Simulation summary

non-polar orthorhombic (Pbcn) ZrO2 with Se on 6.25% of the anion sites, stress-free, Zr32O60Se4 cell; HSE06 on r²SCAN+rVV10 geometries (remark: not checked against measurements); energy relative to the polar Pca21 phase: -2.4 meV per formula unit
antipolar Pbca polymorph of Hf₀.₅Zr₀.₅O₂ co-substituted with aluminum (3.12% of metal sites) and gadolinium (3.12% of metal sites) and compensated by oxygen vacancies (1.56% of oxygen sites), stress-free, one quasi-random Hf15Zr15AlGdO63 cell; HSE06 on r²SCAN+rVV10 geometries (remark: not checked against measurements); energy relative to the polar Pca21 phase: -8.2 meV per formula unit
monoclinic (P21/c) HfO2 with Y on 6.25% of the cation sites, Gd on 6.25% of the cation sites and compensating vacancies on 3.12% of the O sites, stress-free, one quasi-random Hf28Y2Gd2O62 cell; r²SCAN+rVV10 (remark: not checked against measurements); energy relative to the polar Pca21 phase: -19.2 meV per formula unit
monoclinic (P21/c) HfO2 with Ca on 3.12% of the cation sites and Ta on 6.25% of the cation sites, stress-free, one quasi-random Hf29Ta2CaO64 cell; r2SCAN (remark: not checked against measurements); energy relative to the polar Pca21 phase: -58.2 meV per formula unit
orthorhombic antipolar Hf₀.₂₅Zr₀.₇₅O₂ (space group No. 61, Pbca) containing scandium on 12.5% of its cation sites and charge-balancing oxygen vacancies on 3.12% of its O sites, stress-free, one quasi-random Zr21Hf7Sc4O62 cell; r2SCAN (remark: not checked against measurements); energy relative to the polar Pca21 phase: -4.8 meV per formula unit
Al/H co-substituted tetragonal ZrO₂ of space group P42/nmc, with Al on 6.25% of cation sites and H on 3.12% of anion sites, stress-free, one quasi-random Zr30Al2O62H2 cell; HSE06 on r²SCAN+rVV10 geometries (remark: the same calculation in r2SCAN+rVV10 missed its lab check); energy relative to the polar Pca21 phase: 0.9 meV per formula unit
ZrO₂ in the tetragonal P42/nmc phase with S at an anion-site fraction of 3.12%, stress-free, Zr32O62S2 cell; HSE06 on r²SCAN+rVV10 geometries (remark: the same calculation in r2SCAN+rVV10 missed its lab check; the tetragonal cell is distorted, and is tetragonal only on average); energy relative to the polar Pca21 phase: 33.1 meV per formula unit
Mg/Ta-codoped ZrO₂ in the antipolar Pbca phase, 3.12 cation% Mg and 6.25 cation% Ta, stress-free, one quasi-random Zr29Ta2MgO64 cell; LDA (remark: not checked against measurements); energy relative to the polar Pca21 phase: -13.0 meV per formula unit
tetragonal (P42/nmc) HfO2 with Sc on 6.25% of the cation sites and V on 6.25% of the cation sites, stress-free, one quasi-random Hf28Sc2V2O64 cell; PBEsol (remark: the same calculation in r2SCAN+rVV10 missed its lab check; the tetragonal cell is distorted, and is tetragonal only on average); energy relative to the polar Pca21 phase: 7.3 meV per formula unit
Al/H co-substituted tetragonal Hf₀.₅Zr₀.₅O₂ of space group P42/nmc, with Al on 6.25% of cation sites and H on 3.12% of anion sites, stress-free, one quasi-random Hf15Zr15Al2O62H2 cell; r2SCAN (remark: the same calculation in r2SCAN+rVV10 missed its lab check; the tetragonal cell is distorted, and is tetragonal only on average); energy relative to the polar Pca21 phase: 12.4 meV per formula unit
antipolar orthorhombic (Pbca) Hf0.5Zr0.5O2 with Tb on 12.5% of the cation sites and compensating vacancies on 3.12% of the O sites, stress-free, one quasi-random Hf14Zr14Tb4O62 cell; r²SCAN+rVV10 (remark: not checked against measurements); energy relative to the polar Pca21 phase: -1.8 meV per formula unit
La/V-codoped HfO₂ in the antipolar Pbca phase, 3.12 cation% La and 3.12 cation% V, stress-free, one quasi-random Hf30LaVO64 cell; PBEsol (remark: not checked against measurements); energy relative to the polar Pca21 phase: -13.8 meV per formula unit
Ba/Nb-codoped Hf₀.₅Zr₀.₅O₂ in the antipolar Pbca phase, 6.25 cation% Ba and 12.5 cation% Nb, stress-free, one quasi-random Hf13Zr13Nb4Ba2O64 cell; r²SCAN+rVV10 (remark: not checked against measurements); energy relative to the polar Pca21 phase: -20.3 meV per formula unit
monoclinic (P21/c) ZrO₂ with Al on 6.25% and Si on 3.12% of cation sites and compensating vacancies on 1.56% of O sites, stress-free, one quasi-random Zr29Al2SiO63 cell; PBEsol (remark: not checked against measurements; the polar phase is strongly distorted; the monoclinic phase is strongly distorted); energy relative to the polar Pca21 phase: -32.5 meV per formula unit
HfO₂ (monoclinic, P21/c) with anion-site fractions of 3.12% N and 3.12% F, stress-free, Hf32O60N2F2 cell; HSE06 on r²SCAN+rVV10 geometries (remark: not checked against measurements); energy relative to the polar Pca21 phase: -76.9 meV per formula unit
Hf₀.₅Zr₀.₅O₂ with the monoclinic P21/c structure and dual cation substitution by Y (12.5%) and W (6.25%), stress-free, one quasi-random Hf13Zr13Y4W2O64 cell; r2SCAN (remark: not checked against measurements); energy relative to the polar Pca21 phase: -43.3 meV per formula unit